First-principles data

When Ge migration by the vacancy mechanism in Ni2Al3 (P-3m1) (starting from Ge on Ni's site and a vacancy of Ni, whose lowest pair has Ge moved to Al's site) is calculated with r²SCAN, the m_Ge at the TS is 0 μB, the defect relaxation volume in the saddle-point configuration is 10.1 Å³, the minimum Ge-Ni distance at the transition state is 2.38 Å and the minimum Ge-Al distance at the transition state is 2.61 Å.
When interstitial Ge in Ta2AlC (P63/mmc) is calculated with r²SCAN, the μ(Ge) is 0 μB, the relaxation volume is 11.9 Å³, the closest Ge-Al contact is 2.35 Å and the closest Ge-Ta contact is 2.79 Å.
We ran r²SCAN on one extra Ge atom in TiSi2 (titanium disilicide) (Cmcm, No. 63) (having taken the site of one Si, which it pushed off) and found that its μ(Ge) is 0 μB, its relaxation volume is 22.8 Å³, its closest Ge-Si contact is 2.43 Å and its closest Ge-Ti contact is 2.60 Å.